1. OH-terminated amorphous SiO<sub>2</sub> (4.1 OH nm⁻²), reaction O-[C3H9Si]* + Mo(NMe2)4 → O-Mo(NMe2)3* + [C3H9Si]NMe2 (Mo(NMe2)4 = tetrakis(dimethylamido)molybdenum) at a full inhibitor layer of (dimethylamino)trimethylsilane (bound by SiMe3(NMe2) + H* → SiC3H9* + C2H7N; 2.8 per nm²), 1.45 nm² periodic slab model: r2SCAN+rVV10 (remark: one patch of a glass that a learned potential made; the slab has a lower form) atoms-in-molecules (AIM) charge of the reacting O atom at the transition state -1.57 e, atoms-in-molecules (AIM) charge of the reacting Si atom at the transition state 2.94 e, atoms-in-molecules (AIM) charge of the reacting Mo atom at the transition state 1.92 e, atoms-in-molecules (AIM) charge of the reacting N atom at the transition state -1.39 e
2. α-Al<sub>2</sub>O<sub>3</sub> (0001), clean surface, etch step *AlCl + HCl(g) → *AlCl-Cl + H (on 1 O) (HCl splitting its H-Cl bond; once the site has reacted with 1 HCl), in-plane supercell area: 1.37 nm2: r2SCAN+rVV10 atomic charge of the reacting O atom at the transition state from Bader analysis -1.65 e, atomic charge of the reacting Al atom at the transition state from Bader analysis 2.56 e, atomic charge of the reacting Cl atom at the transition state from Bader analysis -0.57 e, atomic charge of the reacting H atom at the transition state from Bader analysis 0.48 e